{"compound": "La4Ag2InGa", "space_group": "R-3m", "method": "PET-OMat-S (machine-learned potential)", "Voigt–Reuss–Hill shear modulus [GPa]": 13.79, "Hill-averaged Young's modulus [GPa]": 37.68, "C11 [GPa]": 67.77, "C12 [GPa]": 42.11, "C13 [GPa]": 30.25, "C33 [GPa]": 80.37}
{"compound": "SrTaH7", "space_group": "P2_1/m, #11", "system": "under 9 GPa", "method": "vdW-DF-C09", "computed band gap [eV]": 0.93}